Simulation summary

compound, system, method, remark, result
the aqueous oxidation of the Ge-Ge bond of Ge(GeH3)3-GeH3 (a cluster model of germanium) by H2O2 with HF, "3 further explicit waters, etchant at 1 mol/L, its parts already together, one-step oxidation", r2SCAN-D4/SMD//B3LYP-D4, "this method missed its lab check; B3LYP-D4 and ωB97M-V disagree, so the saddle may be misplaced; ωB97M-V's barriers for Ge and SiGe are far above those from measured etch rates", "ΔG‡(25 °C, largest rise from reactants or any earlier minimum) 101.3 kJ mol⁻¹; per-bond log10 TST rate (rate in s⁻¹) for 1 M preassociated etchant at T = 25 °C -5.0"
the aqueous cleavage of the Al-N bond of AlF2(H2O)-NHAl(OH)2(H2O) (a cluster model of AlN) by H2O2 (keeping its O-O bond), "3 further explicit waters, etchant at 1 mol/L, a path on which the metal first binds the new group", PBE0-D3(BJ)/SMD//B3LYP-D4, "this method missed its lab check; the metal has fewer neighbors than in many solids, so may react far more easily than its film; the metal may hold too few waters; ωB97M-V's barriers on metals are below measured ones; forms with a further bridge, which can be much lower, were left out", "ΔG‡(25 °C, largest rise from reactants or any earlier minimum) 60.1 kJ mol⁻¹; log10 of the reaction rate per bond in 1/s from the Eyring equation at 25 °C with 1 M etchant 2.3"
the aqueous cleavage of the Si-B bond of SiH2(OH)-BH3⁻ (a cluster model of boron-doped silicon) by F⁻ with NH4⁺, "3 further explicit waters, etchant at 1 mol/L, its parts already together, direct path with no adduct", DLPNO-CCSD(T)/CBS//B3LYP-D4 plus ωB97M-V/SMD solvation, this method missed its lab check, "ΔG‡(25 °C, largest rise from reactants or any earlier minimum) 127.4 kJ mol⁻¹; per-bond log10 TST rate (rate in s⁻¹) for 1 M preassociated etchant at T = 25 °C -9.5"
scission of the Si-N bond of Si(NH2)3-NH2 (a Si3N4 model cluster) by HF2⁻ in aqueous solution, "1 further explicit water, etchant at 1 mol/L, an alternative to the lowest path found, associative path", PBE0-D3(BJ)/SMD//B3LYP-D4, this method missed its lab check; with so few waters the barrier may be far off; ωB97M-V's Si-N barriers are far below those from measured etch rates, "ΔG‡(25 °C, largest rise from reactants or any earlier minimum) 62.5 kJ mol⁻¹"